DFT results

When Hf1 P2 Si2 Ta1 (space group P4mm, #99) is calculated with PBEsol, the theoretical density is 8.535 g/cm³, the ⟨d<sub>NN</sub>⟩ is 2.558 Å, the cell length a is 3.434 Å, the c is 7.878 Å and the avg. NN distance at the Hf site (9 neighbors) is 2.699 Å.
We ran HSE06 on Lu1 O4 S3 Sc3 (space group Amm2, #38) and found that its theoretical density is 4.864 g/cm³, its ⟨d<sub>NN</sub>⟩ is 2.156 Å, its cell length a is 7.813 Å, its unit-cell parameter b is 3.564 Å, its c is 11.53 Å and its mean Lu–neighbor distance (4 nearest neighbors) is 2.177 Å.
When Al2 As3 Bi2 In3 (space group R3m, #160) is calculated with PET-OMat-S+D3(BJ) (machine-learned potential), the mean atomic volume is 29.8 Å³ per atom.
When Fe1 Ni10 Pt1 (space group C2/m, #12) (-0.8% uniaxial strain along [010]) is calculated with r²SCAN+rVV10, the total magnetic moment per atom is 0.91 μB per atom.